Calculated properties

According to DFT-HSE06, the Rh_Al defect in ordered In0.25Al0.75P (#215) (an ordered alloy) has a distance between Rh and its nearest neighbor P in the +2 charge state of 2.27 Å, a Δr(Rh) from the lattice site, q = +2 of 0.01 Å, a distance between Rh and its nearest neighbor P in the +1 charge state of 2.30 Å, a Δr(Rh) from the lattice site, q = +1 of 0.02 Å, a distance between Rh and its nearest neighbor P in the 0 charge state of 2.31 Å and a Δr(Rh) from the lattice site, q = 0 of 0.10 Å.